## amorphous In-Ga-Zn oxide (In:Ga:Zn = 2:1:3), nearest metal to an H on metal at interstitial H (charge -1)
LAK on r2SCAN geometries results
remark: such values missed their lab check; a learned potential made the glass; some sites include a lasting rearrangement of the glass; most sites probably have a lower form
magnitude of the ⁷¹Ga quadrupole coupling constant C_Q, averaged over 5 sites where the metal is Ga: 14.8 MHz
smallest magnitude of the ⁷¹Ga quadrupole coupling constant C_Q over 5 sites where the metal is Ga: 8.5 MHz
maximum absolute ⁷¹Ga quadrupolar coupling constant C_Q among 5 sites where that atom is Ga: 26.4 MHz
1σ spread of the ⁷¹Ga NQCC (C_Q, absolute value) across 5 Ga-occupied sites: 7.2 MHz